DFT results

compound & symmetry & system & functional & remark & result & expt. \\
\hline
Nb3 Te4 & P63/m & - & PBE & - & ΔH_f -0.5 eV atom⁻¹ & - \\
As2 Cs1 Zr2 & I4/mmm & (100) slab, 4.5-Å-thick slab & PBEsol & - & surface energy σ 1.0 J/m^2 & - \\
Ge1 Pd2 Si1 & Pmn21 & (100) slab, 6.9-Å-thick slab & PBE & - & DOS within ~0.2 eV of E_F 0.347 states/eV per atom & - \\
Al2 Th3 & P4/mbm & neutral nitrogen in an interstitial position, Th-rich limit, 30-atom supercell & r2SCAN & - & E_f -2.7 eV & - \\
Cs1 Er1 Se4 & P4/nbm & - & PBEsol & not the ground state & mean atomic volume 28 Å³ per atom & - \\
O5 S3 W4 & Cm & - & optB88-vdW & doubtful: it includes the strain energy of another functional's geometry & ΔH_f -1.7 eV atom⁻¹ & - \\
wurtzite boron phosphide & P63mc & (10-10) slab, 11.1-Å-thick slab & MACE-MPA-0 (machine-learned potential) & - & surface energy σ 1.5 J/m^2 & - \\
In4 S1 Se1 Te2 & Pm & two-dimensional (2D) nanosheet, 1L & PBE+D3(BJ) & - & ΔH_f -0.3 eV atom⁻¹ & - \\
Al8 As5 P3 & Cm & neutral vacancy on the aluminum sublattice (site 1 of 8), 32-atom supercell & PBE+D3(BJ) & doubtful: the moment doesn't fit the electron count, so bands are partly filled on this k-mesh & cell spin magnetic moment 1.115 Bohr magnetons; largest local magnetic moment (spin contribution) 0.219 Bohr magnetons & - \\
theta-aluminum oxide & - & (100) slab, 11.5-Å-thick slab & PBE+D3 & - & theoretical direct gap E_g,dir 4.484 eV & bulk Al2O3 (α (sapphire), R-3c): band gap 8.8 eV \\
C1 N3 Zr4 & R-3m & - & PBE & - & unit-cell parameter a 3.271 Å; unit-cell parameter c 32.02 Å & - \\
Nb1 S4 W1 & Cm & two-dimensional (2D) nanosheet, 2-layer slab & LDA & - & cleaving energy 0.4 J/m^2 & - \\
CrOBr (chromium oxybromide) & Pmmn & two-dimensional (2D) nanosheet, 2-layer slab & r2SCAN+rVV10 & - & IP 6.0 eV & - \\
Ge1 Sb2 Se4 & - & two-dimensional (2D) nanosheet & LDA & doubtful & work function 5.1 eV & - \\
Ag1 Al1 Co1 Ti1 & P4mm & hafnium atom occupying a titanium lattice site, biaxial ε_∥ = -3.6% on (001), doping level 1/8 & PBEsol & - & substitution energy 0.2 eV & - \\
Nb1 Se8 Ta1 & P422 & - & SevenNet-l3i5 (machine-learned potential) & - & mean atomic volume 23 Å³ per atom & - \\
GaAs (gallium arsenide) & R-3m & (0001) slab, 6.7-Å-thick slab & PBEsol & - & conduction band minimum below the vacuum level 3.9 eV & GaAs (F-43m): electron affinity 4.07 eV (p-type) \\
Sc1 Y1 & P-6m2 & (11-20) slab, 5.2-Å-thick slab & PBEsol & - & surface energy σ 1.2 J/m^2 & - \\
C & Fd-3m & - & PBE & - & theoretical direct gap E_g,dir 5.584 eV & smallest direct gap 7.4 eV (diamond, single crystal, 300 K, type IIa, optical) \\
Mo1 O6 Ti1 Zn1 & Cm & (010) slab, 7.3-Å-thick slab & PBE & - & theoretical bandgap energy 2.6 eV & - \\
Br1 I1 K1 Rb1 & P4/mmm & (110) slab, 14.1-Å-thick slab & HSE03 & - & IP 6.4 eV & - \\
Br2 Cr1 Ga1 S2 & Pmm2 & two-dimensional (2D) nanosheet, 2-layer slab & LDA & - & IP 5.9 eV & - \\
Hf2S3Se & P3m1 & neutral S vacancy (site 2 of 3), 24-atom cell, from the pure elements & PBEsol & doubtful: it includes the strain energy of another functional's geometry & E_f 4.0 eV & - \\
C2 Si1 Ta1 & P63mc & neutral tantalum-on-silicon antisite defect, 32-atom supercell, elemental reference states & PET-MAD-S 1.6 (machine-learned potential) & - & E_f -0.2 eV & - \\